formula & case & theory & remark & core-level C 1s binding-energy shift (relative to C bonded to 3 H and C in gaseous tBuNH2, after adding the adsorbate-free surface's work function) [eV] & initial-state part of the C 1s shift (relative to C bonded to 3 H and C in gaseous tBuNH2, after adding the adsorbate-free surface's work function) [eV] & final-state (screening) part of the C 1s shift (relative to C bonded to 3 H and C in gaseous tBuNH2, after adding the adsorbate-free surface's work function) [eV] \\
\hline
Ir(111)-(2×2) with 0.25 ML of O in fcc sites & C atom (bonded to 3 H and C; C-C 1.52 Å; one of 2 alike) of intact adsorbed tBuNH2, coverage 0.98 per nm² & r2SCAN ΔSCF on r2SCAN+rVV10 geometries & not checked against measurements & -0.33 & 1.37 & -1.70 \\